When lanthanum yttrium aluminum oxide (LaYAl₂O₆) in I4̄2m (P = 1.5 GPa) is calculated with SCAN, the electron effective mass m* is 0.61 m_0.
We ran GGA-PBE on CrCl2 in Pnn2 and found that its electron effective mass m* is 2.38 m_0.
When HfZr3O8 in Amm2 (+0.75% biaxial strain in the (001) plane) is calculated with GGA-PBE, the electron effective mass m* is 0.83 m_0.
We ran optB88-vdW on indium gallium aluminum oxide (In₂GaAlO₆) in Cm (+2.25% shear deformation between [100] and [010]) (remark: doubtful: the differences between the cells may be largely numerical noise or rounding) and found that its electron effective mass m* is 0.25 m_0.
We ran r²SCAN on Al5P3As2 in I-4m2 (remark: doubtful) and found that its electron effective mass m* is 0.33 m_0.
When W₅S₆Se₄ in Cm (-2.4% (001) biaxial strain) is calculated with LDA (remark: doubtful), the electron effective mass m* is 0.53 m_0.
When Pb2ZrGeN4 in Cm (-1% biaxial strain in the (100) plane) is calculated with GGA-PBEsol, the electron effective mass m* is 0.47 m_0.
We ran PW91 on ScLuYLaO₆ in R3 and found that its electron effective mass m* is 0.58 m_0.
We ran LDA on SiBr4 in P21/c and found that its electron effective mass m* is 0.66 m_0.
When gallium aluminum arsenide (GaAl₂As₃) in Imm2 is calculated with GLLB-SC (remark: doubtful), the electron effective mass m* is 0.34 m_0.
When ZrGe₂O₆ in C222 (in the unit cell of TiGe₂O₆) is calculated with r²SCAN, the electron effective mass m* is 0.64 m_0.
We ran r²SCAN on cesium lithium cadmium fluoride (CsLiCdF₄) in P4/mmm and found that its electron effective mass m* is 0.58 m_0.